Calculated properties

| formula | space group | system | method | remark | result |
|---|---|---|---|---|---|
| CuMo4 | I4/m | - | DFT (r2SCAN) | - | bulk resistivity at room temperature 38 μΩ·cm |
| Al2BN3 | Cmc21 | - | r²SCAN-L | - | mean atomic volume 9 Å3/atom |
| Mo2Si8WZr | P4/mmm | - | MS0 | - | enthalpy of formation -0.2 eV per atom |
| AlAsN2Ti4 | P-6m2 | - | DFT (LDA) | doubtful: it includes the strain energy of another functional's geometry | enthalpy of formation -1.6 eV per atom |
| ordered In0.375Ga0.375Al0.25N | R3m | - | DFT-PBEsol | without LO-TO splitting | highest Γ-point phonon frequency 795 cm^-1 |
| rock-salt TaC | Fm-3m | +4.5% uniaxial strain along [110] | DFT-PBEsol | doubtful | strain energy 30.75 meV/atom |
| La6MoS12 | R-3 | - | hybrid DFT (HSE06) | - | calculated electronic band gap 1.0 eV |
| NaRuF6 | R-3 | - | DFT-PBEsol | doubtful: it relaxed to a cell whose proportions differ from the given one's by over 8% | CBM effective mass 6.64 mₑ |